{"compound": "aqueous cleavage of the Si-O bond of Si(OH)3-OAl(OH)3⁻ (a cluster model of a silicate of Al) by acid hydrolysis with H3O⁺", "system": "3 further explicit waters, etchant at 1 mol/L, an alternative to the lowest path found, associative path", "method": "r2SCAN-D4/SMD//B3LYP-D4", "remark": "this method missed its lab check; the metal has fewer neighbors than in many solids, so may react far more easily than its film; the metal may hold too few waters; forms with a further bridge, which can be much lower, were left out", "Gibbs energy barrier at 25 °C (largest rise from the reactants or any minimum reached first) [kJ/mol]": 79.1}
{"compound": "otherwise H-saturated Si(110) surface", "system": "band of the Si-H stretch of SiH bonded to three Si (4 modes per cell) at the reacting site after the step GeCl4(g) → GeCl3* + Cl* (at two bonded surface atoms (bare Si and bare Si)), 1.3 nm² cell", "method": "PBEsol", "remark": "not checked against measurements; the product may have lower forms; rough, from few k-points", "infrared intensity (per cell, summed over both in-plane directions) [km/mol]": 160}